Crystal; Space group; Case; Functional; Remark; Result
B1 chromium nitride; -; point defect C_i; DFT-r2SCAN; -; "C–host binding energy for a single guest atom -5.36 eV; relaxation volume of one C interstitial 11.3 Å³; Δμ_tot of the cell upon incorporation of a single C atom 0.00 Bohr magnetons"
Pt7Ag3; Amm2; interstitial C; DFT-r2SCAN; -; "C–host binding energy for a single guest atom -1.17 eV; relaxation volume of one C interstitial 9.0 Å³; Δμ_tot of the cell upon incorporation of a single C atom 0.00 Bohr magnetons"
In2Mo3O12 (indium molybdate); Pbcn; point defect C_i; DFT-r2SCAN; -; "C–host binding energy for a single guest atom -3.42 eV; relaxation volume of one C interstitial -29.9 Å³; Δμ_tot of the cell upon incorporation of a single C atom 2 Bohr magnetons"
CoAl3; C2/m; point defect C_i; DFT-r2SCAN; -; "C–host binding energy for a single guest atom -2.01 eV; relaxation volume of one C interstitial -0.9 Å³; Δμ_tot of the cell upon incorporation of a single C atom 0.00 Bohr magnetons"
Ni2Cu; I4/mmm; point defect C_i; DFT-r2SCAN; -; "C–host binding energy for a single guest atom -0.73 eV; relaxation volume of one C interstitial 6.9 Å³; Δμ_tot of the cell upon incorporation of a single C atom 3 Bohr magnetons"
PtAs; P-3m1; point defect C_i; DFT-PBEsol; -; "C–host binding energy for a single guest atom -3.01 eV; relaxation volume of one C interstitial 7.5 Å³; Δμ_tot of the cell upon incorporation of a single C atom 0.00 Bohr magnetons"
NbP (niobium phosphide); I41md; point defect C_i; DFT-r2SCAN; -; "C–host binding energy for a single guest atom -3.04 eV; relaxation volume of one C interstitial 6.5 Å³; Δμ_tot of the cell upon incorporation of a single C atom 0.00 Bohr magnetons"
Mn3C2; R-3c; point defect C_i; DFT-r2SCAN; -; "C–host binding energy for a single guest atom -1.76 eV; relaxation volume of one C interstitial 3.4 Å³; Δμ_tot of the cell upon incorporation of a single C atom -0.89 Bohr magnetons"
Sc8ZrN6; R-3; point defect C_i; DFT-r2SCAN; -; "C–host binding energy for a single guest atom 2.05 eV; relaxation volume of one C interstitial -0.1 Å³; Δμ_tot of the cell upon incorporation of a single C atom 0.00 Bohr magnetons"
PtSi64; R-3m; point defect C_i; DFT-r2SCAN; with the framework broken; C–host binding energy for a single guest atom -2.16 eV
MnFe4Si3; Amm2; point defect C_i; DFT-r2SCAN; -; "C–host binding energy for a single guest atom -0.19 eV; relaxation volume of one C interstitial -0.4 Å³; Δμ_tot of the cell upon incorporation of a single C atom -2.79 Bohr magnetons"
Pd5Al2Si; Pbam; interstitial C; DFT-r2SCAN; -; "C–host binding energy for a single guest atom -2.89 eV; relaxation volume of one C interstitial 9.7 Å³; Δμ_tot of the cell upon incorporation of a single C atom 0.00 Bohr magnetons"
higher manganese silicide Mn4Si7; -; point defect C_i; DFT-r2SCAN; with the framework broken; C–host binding energy for a single guest atom -3.43 eV
monoclinic Co4Al13; C2/m; point defect C_i; DFT-r2SCAN; -; "C–host binding energy for a single guest atom -1.89 eV; relaxation volume of one C interstitial 6.0 Å³; Δμ_tot of the cell upon incorporation of a single C atom 0.00 Bohr magnetons"
SiO2 (silica); C2/m; point defect C_i; DFT-r2SCAN; -; "C–host binding energy for a single guest atom -7.09 eV; relaxation volume of one C interstitial -12.4 Å³; Δμ_tot of the cell upon incorporation of a single C atom 2 Bohr magnetons"
Co10GaB3; Fm-3m; point defect C_i; DFT-r2SCAN; with one B atom pushed out of its site, with the framework broken; C–host binding energy for a single guest atom -1.47 eV
W11Mo5; Pm; interstitial C; DFT-r2SCAN; -; "C–host binding energy for a single guest atom -1.82 eV; relaxation volume of one C interstitial 8.2 Å³; Δμ_tot of the cell upon incorporation of a single C atom 0.00 Bohr magnetons"
Ba2Nb5O9; P4/mmm; point defect C_i; DFT-r2SCAN; -; "C–host binding energy for a single guest atom -0.11 eV; relaxation volume of one C interstitial 7.4 Å³; Δμ_tot of the cell upon incorporation of a single C atom 0.00 Bohr magnetons"
Ir2Pd3; R-3m; point defect C_i; DFT-r2SCAN; -; "C–host binding energy for a single guest atom -1.11 eV; relaxation volume of one C interstitial 8.1 Å³; Δμ_tot of the cell upon incorporation of a single C atom 0.00 Bohr magnetons"
Ir3Si2; P-3m1; point defect C_i; DFT-r2SCAN; -; "C–host binding energy for a single guest atom -3.32 eV; relaxation volume of one C interstitial 10.0 Å³; Δμ_tot of the cell upon incorporation of a single C atom 0.00 Bohr magnetons"
Pt3Ge2; Pnma; point defect C_i; DFT-r2SCAN; -; "C–host binding energy for a single guest atom -3.12 eV; relaxation volume of one C interstitial 7.8 Å³; Δμ_tot of the cell upon incorporation of a single C atom 0.00 Bohr magnetons"
PbTe3; P4/mmm; point defect C_i; r²SCAN+rVV10; -; "C–host binding energy for a single guest atom -3.34 eV; relaxation volume of one C interstitial 90.6 Å³; Δμ_tot of the cell upon incorporation of a single C atom 0.00 Bohr magnetons"
CuAg; P4/nmm; interstitial C; DFT-r2SCAN; -; "C–host binding energy for a single guest atom -2.29 eV; relaxation volume of one C interstitial 11.4 Å³; Δμ_tot of the cell upon incorporation of a single C atom 0.00 Bohr magnetons"
Sc2Ti2N3; C2/m; interstitial C; DFT-r2SCAN; -; "C–host binding energy for a single guest atom 1.15 eV; relaxation volume of one C interstitial -0.1 Å³; Δμ_tot of the cell upon incorporation of a single C atom 0.00 Bohr magnetons"